Calculated properties

At the vdW-DF3-opt1 level, tetragonal Bi$_3$AgNi$_4$Ca$_2$ (space group P$\bar{4}$m2, no. 115) shows a density of states within about 0.2 eV of the Fermi level of 0.554 states/eV per atom.
At the WC level, hexagonal Sn$_2$ZnNiU$_2$ (space group P$\bar{6}$m2, no. 187) (ε$_{biax}$ = +3% in the (0001) plane, all other strains zero) shows a density of states within about 0.2 eV of the Fermi level of 1.407 states/eV per atom, a spin polarisation near the Fermi level of 35.88 % and a largest spin moment on one atom of 2.091 μB.
At the DFT (PBEsol) level, Co2CuIn4 (space group C2/m) shows a density of states within about 0.2 eV of the Fermi level of 0.768 states/eV per atom, a spin polarisation near the Fermi level of -49.81 % and a largest spin moment on one atom of 1.033 μB.
At the DFT (PBEsol) level, hexagonal ZnLiGe (space group P6$_3$/mmc, no. 194) shows a density of states within about 0.2 eV of the Fermi level of 0.219 states/eV per atom, a shear modulus (Hill average) of 29.71 GPa, a Young's modulus (Hill average) of 76.18 GPa, an elastic constant C11 of 153.6 GPa, an elastic constant C12 of 43.13 GPa and an elastic constant C13 of 18.75 GPa.
According to WC, tetragonal InPt$_6$Ni (space group P4/mmm, no. 123) (+1% equibiaxial strain in (100)) has a density of states within about 0.2 eV of the Fermi level of 1.315 states/eV per atom.
At the r2SCAN+D3(BJ) level, monoclinic PdCuAg$_2$K$_2$S$_4$ (space group Cm, no. 8) (remark: doubtful: the cell's symmetry or starting geometry may have kept it from a lower structure) shows a density of states within about 0.2 eV of the Fermi level of 0.279 states/eV per atom.
At the DFT (PBEsol) level, monoclinic ZnMgSSe (space group P2/m, no. 10) shows a density of states within about 0.2 eV of the Fermi level of 0.176 states/eV per atom.
At the DFT (PBEsol) level, trigonal Sn$_2$Li$_2$YCa (space group P$\bar{3}$m1, no. 164) shows a density of states within about 0.2 eV of the Fermi level of 0.446 states/eV per atom, a shear modulus (Hill average) of 33.72 GPa, a Young's modulus (Hill average) of 79.98 GPa, an elastic constant C11 of 101.5 GPa, an elastic constant C12 of 18.70 GPa and an elastic constant C13 of 20.98 GPa.
According to r2SCAN+D3(BJ), AuAg6 (space group R-3m) has a density of states within about 0.2 eV of the Fermi level of 0.268 states/eV per atom.
According to DFT (r2SCAN), Ag5Si (space group C2/m) has a density of states within about 0.2 eV of the Fermi level of 0.237 states/eV per atom.
At the LAK level, orthorhombic W$_3$Mo$_5$Nb (space group Imm2, no. 44) shows a density of states within about 0.2 eV of the Fermi level of 0.415 states/eV per atom.
At the DFT (r2SCAN) level, tetragonal Zn$_5$RuSc (space group P4/mmm, no. 123) (ε$_{biax}$ = +2.4% in the (001) plane, all other strains zero) shows a density of states within about 0.2 eV of the Fermi level of 0.580 states/eV per atom, an energy relative to the unstrained cell of 10.90 meV/atom and a mean in-plane stress, positive in tension of 4.120 GPa.
At the hybrid DFT (HSE06) level, tetragonal Zr$_2$CuSb$_3$ (space group P$\bar{4}$m2, no. 115) shows a density of states within about 0.2 eV of the Fermi level of 0.289 states/eV per atom, a shear modulus (Hill average) of 52.01 GPa, a Young's modulus (Hill average) of 132.9 GPa, an elastic constant C11 of 157.4 GPa, an elastic constant C12 of 74.39 GPa and an elastic constant C13 of 65.15 GPa.
According to SCAN+rVV10, tetragonal NiMoNb$_2$ (space group P4/mmm, no. 123) has a density of states within about 0.2 eV of the Fermi level of 0.898 states/eV per atom.
At the DFT (r2SCAN) level, InAgPd2Sc4 (space group R-3m) ((11-20) biaxial strain, ε = +1%) shows a density of states within about 0.2 eV of the Fermi level of 0.626 states/eV per atom, an energy relative to the unstrained cell of 1.508 meV/atom and a mean in-plane stress, positive in tension of 1.286 GPa.
According to PBEsol+SOC, UCuP2 (space group I4/mmm) (+4.5% biaxial strain in the (001) plane) (remark: doubtful) has a density of states within about 0.2 eV of the Fermi level of 1.423 states/eV per atom, a largest spin moment on one atom of 0.655 μB and a largest orbital moment on one atom, in size of 0.967 μB.